First-principles data

r2SCAN gives the (001) surface of NaSbO2 (C2/c) (6.6 Å film) an average distance from each atom to its closest neighbor of 2.049 angstrom, a distance between the top and bottom atomic planes of the slab of 4.540 angstrom and a minimum nearest-neighbour distance of 1.901 angstrom. PBE predicts that the ilmenite sodium metaantimonate (10-11) surface (R-3, rhombohedral) (9.0-Å-thick slab) has a calculated E<sub>gap</sub> of 1.85 eV. Measurements on bulk NaSbO3 (ilmenite, R-3) find a band gap of 3.6 eV.